Simulation summary

HISS run on an O vacancy near the interface of orthorhombic Hf0.5Zr0.5O2(100) on amorphous SiO2, 1.8 Å into the orthorhombic Hf0.5Zr0.5O2 from interface 1 (remark: one site in one model; the same calculation in HSE06 missed its lab check) finished: E(0/-2) − E_v, orthorhombic Hf0.5Zr0.5O2 = 5.91 eV
TASK run on an O vacancy with added N near the interface of orthorhombic Hf0.5Zr0.5O2(100) on amorphous Al2O3, 0.7 Å into the amorphous Al2O3 from interface 1 (remark: one site in one model; the glass itself may hold the carrier; the passivant doesn't stay bonded at the defect; the defect moves or rebonds away from this site; includes a wider rearrangement of the stack; the same calculation in HSE06 missed its lab check) finished: E(+4/+2) − E_v, orthorhombic Hf0.5Zr0.5O2 = 0.69 eV